Computed values

Ti2Ag2Al [I4/mmm, tetragonal] / r²SCAN / reflectance R at λ = 300 nm 62 % / T_vis (daylight, 10 nm thick film) 16 % / absolute reflectance anisotropy between polarizations at 300 nm 7 points